| formula | case | theory | remark | result |
|---|---|---|---|---|
| a-InGaZnO₄ cooled at a rate of 3 × 10¹² K/s | Ga atom (bonded to 4 O at 1.81 to 1.88 Å), melt-quench model no. 1, without defects | r2SCAN with semicore states | such values missed their lab check; a learned potential made the glass | ⁷¹Ga quadrupole coupling C_Q (eQV_zz/h) -14.2 MHz |
| amorphous Ga2O3 | Ga atom (with a share of the trapped electrons; neighbours O at 1.88, 1.98 and 2.04 Å; nearest metal Ga at 2.63 Å; 1.52 Å from the defect) at an O vacancy (charge 0; the missing O was bonded to 3 Ga; nearest metals Ga at 1.5 Å, Ga at 1.6 Å, Ga at 2.5 Å, Ga at 3.3 Å and Ga at 3.3 Å) | LAK on r2SCAN geometries | such values missed their lab check; a learned potential made the glass | ⁷¹Ga quadrupole coupling C_Q (eQV_zz/h) -30.4 MHz; electric-field-gradient (EFG) asymmetry η 0.71 |
| a-Ga-Zn-O (cation ratio Ga:Zn = 5:1) | Ga atom (bonded to 5 O; to 4 O without the defect; 2.56 Å from the defect) at interstitial H (charge -1; as a hydroxyl; nearest metals Ga at 2.6 Å, Zn at 2.7 Å, Ga at 3.1 Å, Ga at 3.2 Å and Ga at 3.3 Å) | LAK on r2SCAN geometries | such values missed their lab check; a learned potential made the glass; metals trap two of the electrons, and in HSE06 such forms are almost never as stable as charge +1; includes a lasting rearrangement of the glass | ⁷¹Ga quadrupole coupling C_Q (eQV_zz/h) 8.9 MHz |
| amorphous In-Ga oxide (In:Ga = 1:1) | Ga atom (bonded to 4 O; 2.21 Å from the defect) at interstitial H (charge -1; as H on metal; nearest metals Ga at 1.7 Å, Ga at 2.2 Å, In at 2.3 Å, In at 2.9 Å and Ga at 3.1 Å) | DFT (r2SCAN) | such values missed their lab check; a learned potential made the glass; usually not the lowest form at this charge; includes a lasting rearrangement of the glass | ⁷¹Ga quadrupole coupling C_Q (eQV_zz/h) 24.6 MHz; electric-field-gradient (EFG) asymmetry η 0.48 |
| amorphous In-Ga oxide (In:Ga = 1:5) | Ga atom (bonded to 4 O at 1.83 to 1.95 Å), defect-free, quenched sample 2 | HSE06 on r2SCAN geometries | such values missed their lab check; a learned potential made the glass | ⁷¹Ga quadrupole coupling C_Q (eQV_zz/h) 22.5 MHz |